Calculated properties

compound; symmetry; method; result
triclinic C12H18O7; P-1; r2SCAN+rVV10; "Bader partial charge averaged over C sites 0.62 e; Bader partial charge averaged over H sites 0.05 e; Bader partial charge averaged over O sites -1.19 e"
orthorhombic CaLaIrCu; Amm2; r²SCAN; "Bader partial charge averaged over Ca sites 1.33 e; Bader partial charge averaged over La sites 1.34 e; Bader partial charge averaged over Ir sites -1.78 e; Bader partial charge averaged over Cu sites -0.89 e"
orthorhombic C14H22N2Sn; Cmcm; r2SCAN+rVV10; "Bader partial charge averaged over N sites -1.31 e; Bader partial charge averaged over H sites 0.01 e; Bader partial charge averaged over Sn sites 1.14 e; Bader partial charge averaged over C sites 0.09 e"
rhombohedral Sr8AsP3Cl4; R-3m; r2SCAN+rVV10; "Bader partial charge averaged over Sr sites 1.46 e; Bader partial charge averaged over As sites -2.00 e; Bader partial charge averaged over P sites -2.03 e; Bader partial charge averaged over Cl sites -0.90 e"
triclinic C18H18N8Pd; P-1; r2SCAN+rVV10; "Bader partial charge averaged over Pd sites 0.86 e; Bader partial charge averaged over C sites 0.34 e; Bader partial charge averaged over N sites -1.00 e; Bader partial charge averaged over H sites 0.06 e"
monoclinic La3Ni2Ag4; C2/m; r²SCAN; "Bader partial charge averaged over La sites 1.42 e; Bader partial charge averaged over Ni sites -0.76 e; Bader partial charge averaged over Ag sites -0.69 e"
monoclinic Ta3SBr7; Cm; r2SCAN+rVV10; "Bader partial charge averaged over Ta sites 1.59 e; Bader partial charge averaged over S sites -0.92 e; Bader partial charge averaged over Br sites -0.55 e"
Cr(PO4)F; P-1; r2SCAN+U; "Bader partial charge averaged over Cr sites 2.24 e; Bader partial charge averaged over P sites 3.90 e; Bader partial charge averaged over O sites -1.37 e; Bader partial charge averaged over F sites -0.67 e"
trigonal Y2MgAu3; P-3m1; r²SCAN; "Bader partial charge averaged over Y sites 1.76 e; Bader partial charge averaged over Mg sites 1.54 e; Bader partial charge averaged over Au sites -1.69 e"
BiCu(PO4)2; P21/m; r2SCAN+U; "Bader partial charge averaged over Bi sites 2.31 e; Bader partial charge averaged over Cu sites 1.36 e; Bader partial charge averaged over P sites 3.86 e; Bader partial charge averaged over O sites -1.42 e"
monoclinic LaAcInN3; P2_1/m; r²SCAN; "Bader partial charge averaged over La sites 1.80 e; Bader partial charge averaged over In sites 1.32 e; Bader partial charge averaged over Ac sites 2.02 e; Bader partial charge averaged over N sites -1.71 e"
monoclinic CaFeZrNbO7; C2/c; r2SCAN+U; "Bader partial charge averaged over Ca sites 1.63 e; Bader partial charge averaged over Fe sites 1.92 e; Bader partial charge averaged over Zr sites 2.69 e; Bader partial charge averaged over Nb sites 2.90 e; Bader partial charge averaged over O sites -1.31 e"